Crystal  Case  Functional  Remark  Result
diamond(100)-(2×1), with one H on each dimer atom, after replacing 15.8 H per nm² by F  reaction H(surface) + HF(g) → F(surface) + H2(g), 1.01 nm² cell  rev-vdW-DF2//r2SCAN+rVV10  r2SCAN+rVV10 missed its lab check on metals  mean reaction energy between zero coverage and this coverage 1.01 eV; mean reaction energy between 11.9 nm⁻² and this coverage 1.37 eV
amorphous 3:1:1 indium-gallium-zinc oxide  nearest metal to an H on metal at an O vacancy holding two H (charge 0)  r2SCAN meta-GGA  such values missed their lab check; a learned potential made the glass; some sites aren't minima in HSE06; some sites include a lasting rearrangement of the glass  zinc-67 quadrupolar coupling magnitude C_Q averaged across 7 sites where the atom is zinc 16.1 MHz; min abs(C_Q) of ⁶⁷Zn over 7 sites where the atom is Zn 9.6 MHz; maximum magnitude of the ⁶⁷Zn quadrupolar coupling constant C_Q over 7 sites where that atom is Zn 21.6 MHz; SD (1σ) of abs(C_Q) for ⁶⁷Zn over 7 Zn sites 4.7 MHz
alpha-germanium  Bi at a substitutional site next to P at a substitutional site (Bi_Ge–P_Ge), net spin 0 μB at charge +2 and 1 μB at charge +1  DD-r2SCAN  one charge is never the lowest (negative U); the pair isn't bound at some charges; such values missed their lab check  Franck–Condon shift d_FC in charge state +2, from the geometry of charge state +1 0.21 eV; Huang–Rhys factor S for relaxation in charge state +2 from the geometry of charge state +1 14; effective mode energy in charge state +2, one-dimensional +2/+1 configuration coordinate 15 meV; effective mode energy in charge state +1, one-dimensional +2/+1 configuration coordinate 11 meV
arsenic dangling bond backed by two gallium atoms in the vicinity of the interface of Al2O3 with arsenic-terminated GaAs(001)  0.7 Å into the GaAs from interface 1, the upper As-terminated (001) face of GaAs against Al2O3, total charge 0, reaction: As-H → bare As + H on a nearby anion  HSE06 + transition-state theory with a kT/h prefactor  one path at one site in one model; the atom ends bonded to another, not bare; not checked against measurements  base-10 logarithm of the reverse rate constant (s⁻¹) including zero-point energy at 125 °C 10.2; base-10 logarithm of the reverse rate constant (s⁻¹) including zero-point energy at 400 °C 11.5